Computed values

formula  space group  case  theory  remark  result  lab value
Na2O  I41/amd  -  N12  doubtful: it includes the strain energy of another functional's geometry  formation enthalpy -0.89 eV per atom  Na2O (Fm-3m): formation enthalpy -415.9 kJ/mol (298 K)
AcClFeO6  #149  -  GGA-PBEsol  -  magnetization M 0.22 μB/atom  -
AuRuSc2  #123  -  TASK  -  electronic density of states near the Fermi level (within about 0.4 eV) 0.474 states/eV per atom  -
Cd3S2Te  #8  (001) in-plane biaxial strain of +4.5%  GGA-PBEsol  -  atomic volume 29.1 Å³ per atom  -
In3Al2P5  R3m  -2% biaxial strain in the (11-20) plane  LDA  -  conduction-band effective mass 0.39 m0  -
tantalum monocarbide (TaC)  #194  -  PET-OMAD-S (machine-learned potential)  -  G_VRH 83.00 GPa; modulus of elasticity (Hill average) 224.5 GPa; single-crystal elastic constant C11 336.4 GPa; single-crystal elastic constant C12 289.4 GPa; single-crystal elastic constant C13 85.94 GPa; single-crystal elastic constant C33 708.5 GPa  TaC (B1, Fm-3m): shear modulus 220 GPa (300 K); TaC (Fm-3m): Young's modulus 560 GPa
HgIr3V2  #123  same cell size and shape as V2Ir3Zn  GGA-PBEsol  -  electronic density of states near the Fermi level (within about 0.2 eV) 0.861 states/eV per atom  -
MgNa2S4Sn  #82  same cell size and shape as MgNa2SnSe4  HSE  doubtful: it relaxed to a cell whose proportions differ from the given one's by over 8%  calculated E_g 3.24 eV  -
AgS3SnTl  #63  (001) plane strained biaxially by +1.6%, remaining dimensions unchanged  r²SCAN  doubtful  absorption index k at 589 nm 0.541  -
GdHO  #166  (0001) plane strained biaxially by +3%, remaining dimensions unchanged  r²SCAN  -  hole effective mass (harmonic mean over directions) 0.831 m0; highest spin magnetic moment among all atomic sites 6.754 μB; E(ε) − E(0) 18.96 meV per atom; mean biaxial stress (tension positive) 7.472 GPa  -
S6TaW2  #8  -1.6% [010] uniaxial strain  LDA  -  electronic density of states near the Fermi level (within about 0.2 eV) 0.316 states/eV per atom  -
CuGa2Te4Tl  #121  -  r²SCAN  -  formation enthalpy -0.19 eV per atom  -
tin(IV) nitride (Sn3N4)  #62  -  GAM  doubtful: the gap is so narrow that the bands may be crossed or inverted  calculated smallest valence-to-conduction band gap at the same k-point 0.177 eV  Sn3N4 (γ, spinel, Fd-3m): band gap 1.6 eV (direct, approximate)
fluorite-type titanium dihydride  -  +1% [110] uniaxial strain  r²SCAN  -  lowest optical phonon frequency at Γ (imaginary shown as negative) 1061 cm^-1  -
Pd7W  #139  -  GGA-PBEsol  -  atomic volume 14.6 Å³ per atom  -
Mg2P4Sr3  #12  (100) in-plane biaxial strain of +2%  HSE  -  calculated E_g 0.54 eV  -
Ag2AuMg3  #123  -  SevenNet-0 (machine-learned potential)  without LO-TO splitting  top zone-centre optical mode 234 cm^-1  -
C8H24Cl2CuN4O8  P-1  -  GGA-PBEsol  doubtful: it includes the strain energy of another functional's geometry  formation enthalpy -0.22 eV per atom  -
Cu3Mg  #221  same cell size and shape as Cu3Ag  SevenNet-0 (machine-learned potential)  -  polycrystalline longitudinal sound velocity 4.448 km/s; aggregate shear-wave velocity V_S 2.095 km/s; Debye temperature derived from elastic moduli 295.7 K  -
face-centered cubic Rn  -  -  HSE06+D3  -  calculated smallest valence-to-conduction band gap at the same k-point 6.072 eV; median energy of optical excitations 10.43 eV  -
Ag2ClI5Na4  #12  -  HSE  -  a-axis lattice constant 7.853 Å; b lattice parameter 13.13 Å; cell parameter along the c axis 7.859 Å; calculated density 4.330 g cm⁻³; average nearest-neighbour interatomic distance 2.927 Å; ∠(a, c) of the conventional cell 112.3 deg  -
Al3C5W2  #166  -  PET-OMat-S (machine-learned potential)  -  G_VRH 96.93 GPa; modulus of elasticity (Hill average) 255.2 GPa; single-crystal elastic constant C11 386.0 GPa; single-crystal elastic constant C12 152.0 GPa; single-crystal elastic constant C13 153.4 GPa; single-crystal elastic constant C33 395.6 GPa  -
AuIn3Sc2  #156  -  LDA  -  electronic density of states near the Fermi level (within about 0.2 eV) 0.288 states/eV per atom  -
BaO8Se2Tl2  #166  -  HISS+SOC  without LO-TO splitting  top zone-centre optical mode 927 cm^-1  -